First-principles data

Ti2Tl6O6S (space group C2/m, no. 12) by r2SCAN+rVV10 → atomic volume 21.9 A^3/atom